Simulation summary

Task: estimate the HSE06 result for cubic PTO (starting from the Pm-3m structure).
Answer: theoretical smallest direct gap 2.666 eV

Task: estimate the PET-OMat-S (machine-learned potential) result for ScTaPd<sub>6</sub> intermetallic [P4/mmm].
Answer: lowest optical phonon at the zone centre (negative if imaginary) 99.46 cm⁻¹